According to rev-vdW-DF2, Sc(C2H4)Br2(a) → ScBr2(a) + C2H4(a), Al3Sc(111), Al/Sc termination has a Sc-C bond length in the transition state (breaking bond) of 3.36 Å, a transition-state imaginary-mode wavenumber with immobile slab atoms, sign dropped of 43 cm⁻¹, a net Bader charge on the adsorbate in the activated complex of -0.19 e and a ZPE correction to Ea,fwd of 0.01 eV.